With GGA-PBE, we obtain for GaAlPSb (R3m, rhombohedral) (ε_biax = +2% in the (0001) plane) a softest optical mode frequency at q = 0 (negative if unstable) of 70.39 cm⁻¹.
With PET-MAD-S 1.6 (machine-learned potential), we obtain for Ti2SiGe (C2/m, monoclinic) a softest optical mode frequency at q = 0 (negative if unstable) of 46.12 cm⁻¹.
Calculations on Ta2In3 (P4/m, tetragonal) with GGA-PBEsol yield a softest optical mode frequency at q = 0 (negative if unstable) of 76.63 cm⁻¹.
Calculations on Ge5HfN8 (Pm, monoclinic) with PET-MAD-S 1.6 (machine-learned potential) yield a softest optical mode frequency at q = 0 (negative if unstable) of 58.87 cm⁻¹.
Calculations on NbMo2Si6 (C222) with MACE-MPA-0 (machine-learned potential) yield a softest optical mode frequency at q = 0 (negative if unstable) of 163.1 cm⁻¹.
Calculations on B5P2As2Sb (I-4m2) with GGA-PBEsol yield a softest optical mode frequency at q = 0 (negative if unstable) of 116.7 cm⁻¹.
With GGA-PBE, we obtain for HgZnSeTe (R3m) (+1.2% biaxial strain in the (0001) plane) a softest optical mode frequency at q = 0 (negative if unstable) of 29.57 cm⁻¹.
With GGA-PBE, we obtain for RbKSn2O3 (R-3m, rhombohedral) (ε_biax = -0.5% in the (0001) plane) a softest optical mode frequency at q = 0 (negative if unstable) of -64.45 cm⁻¹.
Calculations on In3Al2P5 (Imm2, orthorhombic) with MACE-MPA-0 (machine-learned potential) yield a softest optical mode frequency at q = 0 (negative if unstable) of 62.73 cm⁻¹.
Calculations on Zn5S3Te2 (I-4m2, tetragonal) with PBEsol+D3(BJ) yield a softest optical mode frequency at q = 0 (negative if unstable) of 29.68 cm⁻¹.
Calculations on a sheet of Sn2CO2 (+3% biaxial strain in its plane) with GGA-PBEsol yield a softest optical mode frequency at q = 0 (negative if unstable) of 115.3 cm⁻¹.
Calculations on CuCd3Zn4O8 (Cm) with MACE-MPA-0 (machine-learned potential) yield a softest optical mode frequency at q = 0 (negative if unstable) of 55.05 cm⁻¹.
With MACE-MPA-0 (machine-learned potential), we obtain for YZrFe2Co2 (Imm2, orthorhombic) a softest optical mode frequency at q = 0 (negative if unstable) of 115.6 cm⁻¹.
With r²SCAN, we obtain for wurtzite SiGe (P6_3mc, hexagonal) a softest optical mode frequency at q = 0 (negative if unstable) of 79.24 cm⁻¹.
With r²SCAN, we obtain for HfRe2 (P6_3/mmc, hexagonal) a softest optical mode frequency at q = 0 (negative if unstable) of 73.54 cm⁻¹.
Calculations on InBN2 (P-6m2, hexagonal) with rev-vdW-DF2 yield a softest optical mode frequency at q = 0 (negative if unstable) of -279.7 cm⁻¹.